An O atom (bonded to 2 In, 1 Ga and 1 Zn; 3.76 Å from the defect) at an O vacancy (charge 0; the missing O was bonded to 2 In and 2 Ga; nearest metals In at 2.1 Å, In at 2.1 Å, Ga at 2.1 Å, Ga at 2.4 Å and In at 3.5 Å) in amorphous In-Ga-Zn oxide (In:Ga:Zn = 3:2:1) was studied in DFT (r2SCAN) (remark: such values missed their lab check; a learned potential made the glass), where its quadrupole coupling C_Q of ¹⁷O equals 2.10 MHz and its field-gradient asymmetry η equals 0.60.